Calculated properties

hexagonal titanium (Ti) (P6₃/mmc, No. 194), loosely packed step along the [11̄00] direction on the (0001) facet, unreconstructed, one layer high, from the vicinal (11-27) surface with terraces 5.1 Å wide, mean of two alternating steps, mean over the Ti atoms with 8 neighbours within 3.41 Å by GGA-PBEsol -> outward displacement from the bulk position normal to the vicinal surface -0.07 Å, average bond length change relative to bulk -1.7 %, εd − EF (occupied states only) -1.00 eV
amorphous In-Ga-Zn oxide (In:Ga:Zn = 1:4:1), H atom (neighbours Zn at 1.71 Å (which has 3 O), Zn at 1.79 Å (4 O), In at 2.32 Å (5 O); nearest O at 2.61 and 2.64 Å) at an O vacancy holding one H (charge +1; as H on metal; the missing O was bonded to 1 In, 1 Ga and 2 Zn; nearest metals Zn at 1.9 Å, Zn at 1.9 Å, In at 2.2 Å, Ga at 2.5 Å and Ga at 3.6 Å) by LAK on r2SCAN geometries (remark: such values missed their lab check, which had only other elements; a learned potential made the glass) -> quadrupolar coupling C_Q(²H) -0.039 MHz, EFG asymmetry parameter η 0.39
N₂H₄(a) → NH₂NH(a) + H(a) on the Pt(111) facet by rev-vdW-DF2 -> TS N···H distance (bond cleavage) 1.57 Å, abs(ν_imag) at the TS, rigid slab 689 cm-1, net charge on the adsorbate at the saddle point (Bader partitioning) 0.17 e, ZPVE correction to the forward barrier height -0.18 eV
amorphous In-Zn oxide (In:Zn = 1:5), Zn atom (bonded to 4 O at 1.92 to 2.00 Å) (the higher in coupling of 2 such), defect-free, quenched sample 5 by r²SCAN (remark: such values missed their lab check; a learned potential made the glass) -> C_Q(⁶⁷Zn) 12.3 MHz, EFG asymmetry parameter η 0.69